Computed values

rock-salt CdS [#225], pressure: 2.5 GPa by hybrid DFT (HSE06) => calculated direct band gap 2.960 eV; vs measured: CdS (wurtzite, P63mc) at ambient pressure: band gap = 2.53 eV (300 K)
monoclinic HfZrMo<sub>4</sub>O<sub>16</sub> [#6], +1.6% biaxial strain parallel to (001) by hybrid DFT (HSE06) => calculated direct band gap 4.871 eV
triclinic C<sub>16</sub>H<sub>24</sub>Cl<sub>2</sub>N<sub>2</sub>O<sub>4</sub> [#2], +2% (001) biaxial strain, out-of-plane dimension fixed by vdW-DF-cx => calculated direct band gap 1.599 eV
tetragonal AgNaIn<sub>2</sub>Te<sub>4</sub> [#121], lattice parameters set to AgCuIn<sub>2</sub>Te<sub>4</sub> values by hybrid DFT (HSE06) => calculated direct band gap 1.237 eV, median optical transition energy 4.973 eV
tetragonal ordered AlAs<sub>0.8</sub>Sb<sub>0.2</sub> [#82] by DD-r²SCANH => calculated direct band gap 2.532 eV
rhombohedral AgVO<sub>3</sub> [#148] by DFT (PBEsol) => calculated direct band gap 1.389 eV
monoclinic P<sub>4</sub>SO<sub>6</sub> [#14], pressure: 3 GPa by HSE06+D3(BJ) => calculated direct band gap 4.036 eV, harmonic mean of the directional hole effective masses 0.654 m₀
C4H20B4Cl2N2O6 [P-1], at 1 GPa by optB86b-vdW => calculated direct band gap 3.905 eV
rhombohedral NaCdF<sub>3</sub> [#161], +2% axial strain in the [11-20] direction by DD-PBE0 => calculated direct band gap 8.297 eV, median optical transition energy 18.03 eV
trigonal CsInBiH [#156], -1% biaxial strain parallel to (0001) by sX-LDA (remark: doubtful) => calculated direct band gap 0.178 eV
C2P2O6S2 [C2/c], at 6 GPa by HISS+SOC => calculated direct band gap 3.206 eV, harmonic mean of the directional hole effective masses 1.007 m₀
trigonal InGa<sub>3</sub>P<sub>2</sub>As<sub>2</sub> [#156] by DFT (PBEsol) => calculated direct band gap 0.515 eV